Bi4TeSe5 [Cm] | optB86b-vdW (remark: doubtful: the gap is so narrow that the bands may be inverted) | CBM effective mass: 0.16 m_0
Sr2Ca2S3O [Imm2, No. 44] | PBEsol | CBM effective mass: 0.42 m_0
N2S3Cl2 (thiodithiazyl dichloride) [P21, No. 4], sheet, 2 layers thick | HSE03 | CBM effective mass: 0.95 m_0
InAl3P3As [Pm, No. 6] | mBEEF | CBM effective mass: 0.43 m_0